| crystal | symmetry | system | theory | remark | result |
|---|---|---|---|---|---|
| stishovite (SiO$_2$) | P4$_2$/mnm | neutral Si monovacancy, cell size N$_{atoms}$ = 24 | WC | doubtful: the moment doesn't fit the electron count, so bands are partly filled on this k-mesh | net μ$_{spin}$ per cell 3.351 μ_B; maximum site-projected spin moment 0.529 μ_B |
| rock-salt BaO | - | Cl on the O site, 1/16 substitution | DFT (PBEsol) | doubtful: the moment doesn't fit the electron count, so bands are partly filled on this k-mesh | net μ$_{spin}$ per cell 0.778 μ_B; maximum site-projected spin moment 0.012 μ_B |
| ordered Hf$_{0.25}$Zr$_{0.5}$Ti$_{0.25}$O$_2$ | Pm | neutral H interstitial defect, cell size N$_{atoms}$ = 24 | DFT (LDA) | - | net μ$_{spin}$ per cell 1 μ_B; maximum site-projected spin moment 0.401 μ_B |
| moissanite-6H (SiC) | - | vanadium on the Si site (site 2 of 3), 1/24 substitution | DFT (LDA) | - | net μ$_{spin}$ per cell 1 μ_B; maximum site-projected spin moment 1.049 μ_B |
| SnAu$_2$S$_3$ | Cc | neutral S-on-Au antisite (site 1 of 2), cell size N$_{atoms}$ = 36 | DFT (r2SCAN) | - | net μ$_{spin}$ per cell 1 μ_B; maximum site-projected spin moment 0.130 μ_B |
| ordered CsCl$_{0.5}$I$_{0.5}$ | R$\bar{3}$m | neutral native Cl interstitial, cell size N$_{atoms}$ = 28 | DFT (PBE) | - | net μ$_{spin}$ per cell 1 μ_B; maximum site-projected spin moment 0.271 μ_B |
| Ge$_2$N$_2$O | Cm | neutral Ge monovacancy, cell size N$_{atoms}$ = 30 | DFT (PBEsol) | - | net μ$_{spin}$ per cell 4 μ_B; maximum site-projected spin moment 0.649 μ_B |
| In2Ge2O7 | Fd-3m | Mg substituting for In, 1 in 8 | DFT (PBE) | doubtful | net μ$_{spin}$ per cell 1 μ_B |